Computed values

crystal & space group & system & method & result & experiment \\
\hline
γ-CuI & F-43m & (110) surface, 6.3 Å film & BLYP & theoretical band gap 1.63 eV & bulk CuI (F-43m): band gap = 2.94 eV (300 K, direct) \\
TaW$_{3}$S$_{2}$Se$_{6}$ & P-6m2 & P$_{Se}$ center (site 1 of 3), 1 in 18 & HSE06+D3(BJ) & average DOS within approximately ±0.4 eV of the Fermi level 0.135 states/eV per atom & - \\